{"formula": "TiIrCoAl", "sg": "P4mm", "case": "Ni-for-Ir substitution (Ni(Ir)), 1 in 8", "xc": "PET-OMat-S (machine-learned potential)", "energy of substitution [eV]": 0.8}
{"formula": "cation-ordered orthorhombic ZnTiN₂", "case": "In-for-Ti substitution (In(Ti)), 1 in 8", "xc": "DFT-r2SCAN", "energy of substitution [eV]": 5.7}
{"formula": "GeSe2", "sg": "C2/m", "case": "Bi substituting for Se, 1 in 24", "xc": "r2SCAN+rVV10", "energy of substitution [eV]": 1.7}
{"formula": "LiInW₂O₈", "sg": "C2/c", "case": "Cu-for-Li substitution (Cu(Li)), 1 in 4", "xc": "DFT-r2SCAN", "energy of substitution [eV]": 3.4}
{"formula": "zinc blende CdSe", "sg": "F-43m", "case": "Ge-for-Cd substitution (Ge(Cd)), 1 in 16", "xc": "DFT-r2SCAN", "energy of substitution [eV]": 1.9}
{"formula": "MoAl4", "sg": "Cm", "case": "Sn substituting for Al (site 6 of 7), 1 in 24", "xc": "DFT-HSE06", "energy of substitution [eV]": 0.7}
{"formula": "CdHg2STe2", "sg": "Imm2", "case": "Sb substituting for Hg (next to 4 Te), 1 in 10", "xc": "DFT-PBEsol", "energy of substitution [eV]": 1.6}
{"formula": "NaSe2", "sg": "I-42d", "case": "Mg substituting for Na (site 1 of 2), 1 in 16", "xc": "DFT-PBEsol", "remark": "doubtful", "energy of substitution [eV]": 0.0}
{"formula": "L12 Pt₃In", "sg": "Pm-3m", "case": "Ir-for-Pt substitution (Ir(Pt)), 1 in 24", "xc": "DFT-r2SCAN", "energy of substitution [eV]": 0.9}
{"formula": "Hf₂GeSb", "sg": "P6₃/mmc", "case": "Ga-for-Ge substitution (Ga(Ge)), 1 in 8", "xc": "PET-OMAD-S (machine-learned potential)", "energy of substitution [eV]": 0.9}
{"formula": "CsRbOsO4", "sg": "I-4", "case": "Ba substituting for Rb, 1 in 4", "xc": "PET-OMat-S+D3(BJ) (machine-learned potential)", "energy of substitution [eV]": -1.7}
{"formula": "Zr₃TiVGe₃", "sg": "P-31m", "case": "As-for-Ge substitution (As(Ge)), 1 in 12", "xc": "DFT-PBEsol", "energy of substitution [eV]": -0.5}
{"formula": "Ga5Al3PAs7", "sg": "P1", "case": "Se substituting for As (site 6 of 7), 1 in 14", "xc": "DFT-PBEsol", "remark": "doubtful", "energy of substitution [eV]": 0.3}
{"formula": "rock-salt scandium monosulfide", "case": "Na on the Sc site, sublattice concentration 1/16", "xc": "r2SCAN+rVV10", "energy of substitution [eV]": 0.5}
{"formula": "alpha-PbO2-type SnO2", "sg": "Pbcn", "case": "Ca substituting for Sn, 1 in 8", "xc": "DFT-HSE06", "remark": "doubtful: it includes the strain energy of another functional's geometry", "energy of substitution [eV]": 2.4}
{"formula": "B11 TiAg", "sg": "P4/nmm", "case": "Hf substituting for Ti, 1 in 16", "xc": "DFT-PBEsol", "energy of substitution [eV]": 0.1}
{"formula": "purple plague (AuAl₂)", "sg": "Fm-3m", "case": "Re-for-Au substitution (Re(Au)), 1 in 16", "xc": "DFT (LDA)", "remark": "doubtful: it includes the strain energy of another functional's geometry", "energy of substitution [eV]": 2.4}
{"formula": "KCuO", "sg": "I4/mmm", "case": "Tl-for-K substitution (Tl(K)), 1 in 12", "xc": "PET-MAD-S 1.6 (machine-learned potential)", "energy of substitution [eV]": 1.6}
{"formula": "stannite Cu2CdSnS4", "sg": "I-42m", "case": "Bi substituting for Cu, 1 in 8", "xc": "rVV10", "remark": "doubtful: it includes the strain energy of another functional's geometry", "energy of substitution [eV]": 1.8}
{"formula": "Al₃B₂As₅", "sg": "Cm", "case": "P-for-As substitution (P(As)) (next to 2 Al and 2 B), 1 in 25", "xc": "DFT-r2SCAN", "energy of substitution [eV]": -0.2}
{"formula": "Ti₂ZnSn", "sg": "P4/mmm", "case": "Pb-for-Sn substitution (Pb(Sn)), 1 in 8", "xc": "SevenNet-0 (machine-learned potential)", "energy of substitution [eV]": 1.0}
{"formula": "gamma-Nb₅Si₃", "case": "Ge-for-Si substitution (Ge(Si)), 1 in 12", "xc": "DFT-PBEsol", "energy of substitution [eV]": 0.4}
{"formula": "Ba₂MgBi₂", "sg": "C2/c", "case": "In-for-Mg substitution (In(Mg)), 1 in 6", "xc": "DFT (LDA)", "remark": "doubtful: it includes the strain energy of another functional's geometry", "energy of substitution [eV]": 0.9}
{"formula": "Sc4RhCo2Zn", "sg": "R-3m", "case": "Ni substituting for Rh, 1 in 4", "xc": "DFT-PBEsol", "energy of substitution [eV]": 1.0}